DFT results

| Formula | Symmetry | Case | Theory | Remark | Result |
|---|---|---|---|---|---|
| alpha-GaN | - | cadmium dopant on a gallium site adjacent to a fluorine dopant on a nitrogen site, charge +1, Cs symmetry, atom: the defect's F, with 3 Ga and 1 Cd as neighbours | DFT (r2SCAN) | - | on-site force constant along the stiffest axis (all other atoms fixed) 5.74 eV/Å²; second-largest eigenvalue of the single-atom Hessian (all other atoms frozen) 5.32 eV/Å²; on-site IFC (softest axis, other atoms fixed) 4.45 eV/Å² |
| rhombohedral LiNbO$_{3}$ | R3c | manganese dopant on a lithium site | DFT (r2SCAN) | this charge state isn't settled | distance between Mn and its nearest neighbor O in the +3 charge state 1.90 Å; magnitude of the Mn displacement from its lattice site for defect charge +3 0.20 Å; distance between Mn and its nearest neighbor O in the +2 charge state 1.93 Å; magnitude of the Mn displacement from its lattice site for defect charge +2 0.13 Å; distance between Mn and its nearest neighbor O in the +1 charge state 2.05 Å; magnitude of the Mn displacement from its lattice site for defect charge +1 0.03 Å |
| Ta$_{4}$N$_{5}$ | I4/m | iron dopant on a tantalum site | DFT (r2SCAN) | - | Fe Bader charge 1.26 e; magnetic moment on the Fe atom 3.38 Bohr magnetons; defect relaxation volume -0.8 Å3; shortest iron-nitrogen distance 2.02 Å |
| ordered Ga$_{0.75}$Al$_{0.25}$P | P-43m | hafnium dopant on an aluminum site, ordered alloy, at the chemical-potential limit that minimizes the defect formation energy, μ_Hf = -2.71 eV and μ_Al = -1.33 eV referenced to the elements | r2SCAN with HSE06 band edges | not checked against measurements | defect formation energy at the valence band maximum (q = +1) 1.25 eV; defect formation energy at the valence band maximum (q = 0) 2.92 eV; defect formation energy at the valence band maximum (q = -1) 5.05 eV; defect formation energy at mid-gap 2.39 eV |
| 5-atom Nb nucleus on a Pt(111) substrate | - | best structure from the search, no reaction with the substrate | RPBE | the same calculation in r2SCAN+rVV10 missed its lab check | binding energy per atom relative to isolated adatoms (positive = bound) -0.47 eV; detachment energy of one atom to an isolated adatom -0.50 eV; formation energy per atom with respect to bulk metal 0.33 eV; cohesive energy per atom of the adsorbed cluster, including its bonding to the surface, vs. free atoms (positive = bound) 6.06 eV; E_3 + E_2 − E$_{N}$ (adsorbed clusters, N the total number of atoms) 0.02 eV |
| amorphous In-Ga-Zn oxide (In:Ga:Zn = 1:3:6) | - | O atom (neighbours Ga at 1.84 Å (which has 4 O), Zn at 1.84 Å (3 O), Ga at 1.87 Å (4 O); 3.2 Å from the defect) at an O vacancy (charge +2; the missing O was bonded to 2 Ga and 1 Zn; nearest metals Ga at 1.8 Å, Zn at 1.9 Å, Ga at 2.7 Å, In at 3.1 Å and Zn at 3.1 Å), 1 eV broadening, energy scale calibrated to ZnO's measured peak | LAK with a full core hole on r2SCAN geometries | such values missed their lab check; a learned potential made the glass | photon energy at which the O K-edge absorption cross section first reaches 0.25 Mb 532.51 eV; intensity-weighted mean energy of the O K-edge absorption (528–548 eV) 539.01 eV; photon energy of the 1st of 3 absorption maxima at the oxygen K edge 534.9 eV; hν at the 2nd of 3 O K-edge absorption maxima 537.5 eV; energy of the 3rd of 3 peaks in the O K-edge XAS spectrum 545.3 eV |
| 3-atom Ru cluster on the clean buckled-dimer Ge(100)-p(2×2) surface | - | lowest-energy configuration found, surface reaction allowed | r2SCAN+rVV10 | this method missed its lab check; an atom lies within the surface; the lowest form lies wholly beneath the top layer; it reacts with the surface, and a lower structure may well be missing | binding energy per atom relative to isolated adatoms (positive = bound) -0.16 eV; formation energy per atom with respect to bulk metal 0.49 eV |
| a free-standing (210) film of 8 cation layers cut from antipolar orthorhombic (Pbca) ZrO2 | - | indexed on a 10.1 × 5.3 × 5.1 Å cell, with 3 H2O taken up on each face per 74 Å² cell | r2SCAN on r2SCAN+rVV10 geometries | the same calculation in r2SCAN+rVV10 missed its lab check | E$_{surf}$ (mean of both faces, relative to the crystal and free H2O at 0 K) 0.5 J/m^2; ΔE$_{ads}$ per H$_{2}$O vs. the bare slab (exothermic if negative) -1.791 eV |